With DFT-r2SCAN, we obtain for diffusion of Sn along the Σ3 (111) symmetric tilt grain boundary with a [1-10] tilt axis in bcc Mo (remark: this method missed its lab check) a segregation energy relative to the most stable site in bulk Mo (negative = favourable) of -1.12 eV.